[r²SCAN] Ag2MgGeO4 in I-4: ρ = 5.70 g/cm^3, decomposition energy (negative if stable) = 42 meV atom⁻¹, crystal binding energy relative to isolated atoms = 4.32 eV per atom
[r2SCAN+U] MgFe2O(PO4)2 in Pnma: ρ = 3.57 g/cm^3, decomposition energy (negative if stable) = 41 meV atom⁻¹
[r²SCAN] YMoN3 in R3c: bulk modulus = 149 GPa
[r²SCAN] ThPt2 in I4/mmm: net spin moment = 0.00 μB per atom